Computed values

Crystal & Space group & System & Theory & Remark & Result \\
\hline
La4Pt3Pb & Pmm2 & - & r2SCAN meta-GGA & - & volume 27.4 Å³/atom \\
MoNiCu & P-6m2 & - & EAM (force field) & - & volume 13.5 Å³/atom \\
Tl2WCl4Br2 & C2/m & neutral Tl-site vacancy, 36-atom cell, chemical potentials of the pure elements & HSE06 hybrid DFT & doubtful: it includes the strain energy of another functional's geometry & formation enthalpy 0.09 eV \\
YScRh2Te2 & P-4m2 & - & HSE06 hybrid DFT & - & ρ 7.653 g/cc; average nearest-neighbour interatomic distance 2.743 Å; mean nearest-neighbour (NN) distance of scandium for a coordination number of 4 2.714 Å; mean nearest-neighbour (NN) distance of yttrium for a coordination number of 4 2.801 Å \\
Sc4PdAg3 & P4/mmm & - & PET-OMat-S (machine-learned potential) & - & elastic tensor component C44 42.29 GPa; VRH Poisson's ratio 0.360; longitudinal sound velocity vl (polycrystalline) 4.297 km s⁻¹; transverse wave speed cT in a polycrystalline solid 2.007 km s⁻¹; θD from elastic constants 248.7 K \\
Zr6IrCu5(010) slab & Cmmm & film thickness 6.8 Å & r2SCAN meta-GGA & - & vacuum work function 3.71 eV \\
Rb2PdHg2Cl8 & C2/m & neutral antisite Pd on the Hg sublattice, 26-atom cell, chemical potentials of the pure elements & rMS-RPBEl & doubtful: it includes the strain energy of another functional's geometry & formation enthalpy 0.80 eV \\
Cu2SiSe3 & Cc & - & r2SCAN meta-GGA & - & calculated lowest direct band-gap energy E_dir 0.685 eV \\
Sc6Co3AsP2 & C2 & - & PBEsol+DMFT & - & max. long-lived d moment (PM state) 0.253 Bohr magnetons; largest instantaneous d-shell magnetic moment 1.431 Bohr magnetons; mass enhancement m*/m 1.288 \\
V2Mo7 & P-3m1 & neutral antisite Mo on the vanadium sublattice, simulation box of 36 atoms & r2SCAN meta-GGA & - & mean radial shift ⟨Δr⟩ of the defect's first neighbours (negative if inward) 0.012 Å; largest host-atom relaxation distance 0.015 Å \\
YInSe3(11-20) slab & R3c & film thickness 10.6 Å & PET-MAD-S 1.6+D3(BJ) (machine-learned potential) & - & surface energy 0.62 J m⁻² \\
In4GeS3(001) slab & Pmmn & film thickness 8.5 Å & optPBE-vdW & - & density of states N(E) averaged over approximately EF ± 0.2 eV 0.182 states/eV per atom \\
clausthalite (lead(II) selenide) & - & Gd substitutional on Pb, substitution level 1/16 & DFT (PBEsol) & - & unit cell dimension a 6.094 Å; avg. dopant–NN distance (6 neighbors) 2.930 Å; atomic volume change ΔΩ/Ω0 -0.445 % \\
Sr2MgAg3Bi4 & C222 & Hf substitutional on Sr, substitution level 1/6 & BLYP & - & density of states N(E) averaged over approximately EF ± 0.4 eV 0.225 states/eV per atom \\
KNaOsCl6 & P312 & - & CAM-B3LYP & - & maximum local spin moment 1.661 Bohr magnetons \\
Y10Sn3As3 & P-62m & neutral As-site vacancy, simulation box of 32 atoms & DFT (PBEsol) & - & density of states N(E) averaged over approximately EF ± 0.4 eV 0.840 states/eV per atom \\
SrCoSi & P4/nmm & - & r2SCAN meta-GGA & - & unit cell dimension a 3.892 Å; unit-cell parameter c 9.063 Å \\
La3CoGa3Ge2(10-10) slab & P-62m & film thickness 6.2 Å & HSE06 hybrid DFT & doubtful: it includes the strain energy of another functional's geometry & surface energy 0.95 J m⁻² \\
Y2Au3Al4Sn & C222 & Zn substitutional on Al (site 1 of 3), substitution level 1/12 & r2SCAN meta-GGA & - & density of states N(E) averaged over approximately EF ± 0.4 eV 0.312 states/eV per atom \\
NaRhS2(11-20) slab & P-3m1 & film thickness 7.2 Å & GW (G0W0@r²SCAN) & - & calculated VBM–CBM gap 1.47 eV \\
SrH2S2 & P-3m1 & ultrathin sheet, 1 ML & BEEF-vdW & - & ionization potential 5.65 eV \\
ordered PbSe0.5Te0.5(101) slab & I4_1/amd & film thickness 11.2 Å & HSE06 hybrid DFT & - & average nearest-neighbour interatomic distance 2.942 Å; vertical distance between the film's topmost and bottommost nuclei 10.19 Å; shortest interatomic distance 2.829 Å \\
Ti2CoNiPt4Al4 & Cm & - & EAM (force field) & - & volume 14.9 Å³/atom \\
Cs4RhO4 & I4/m & F substitutional on O, substitution level 1/16 & r²SCAN+rVV10 & not the ground state & net spin magnetization integrated over the cell 9 Bohr magnetons; maximum local spin moment 1.464 Bohr magnetons \\